| formula | symmetry | method | formation energy [eV/atom] |
|---|---|---|---|
| Ruddlesden-Popper bilayer calcium ruthenate | - | r2SCAN | -2.26 |
| Ba3Mn2As2Te2 | Pnma, orthorhombic | r2SCAN+rVV10 | -1.28 |
| NiInC | Pm, monoclinic | r2SCAN | -0.08 |
| Sc3ZrCo3Pd4Sn4 | R3m, rhombohedral | r2SCAN | -0.65 |
| Mn3InGaAs4 | P21/m, monoclinic | r2SCAN+rVV10 | -0.33 |
| CuInXeBr4 | R3c, rhombohedral | r2SCAN+rVV10 | -0.65 |
| BeSnN2 | Pmc21 | r2SCAN+rVV10 | -0.52 |
| BiTeS4 | C2, monoclinic | r2SCAN+rVV10 | -0.13 |
| KTlBr4 | Pnma, orthorhombic | r2SCAN+rVV10 | -1.04 |
| PdTe4 | P21/c, monoclinic | r2SCAN+rVV10 | -0.12 |
| Ag2Zn3SiAs4 | P-3m1, trigonal | r2SCAN+rVV10 | 0.12 |
| BiSbS | C2/m, monoclinic | r2SCAN+rVV10 | -0.23 |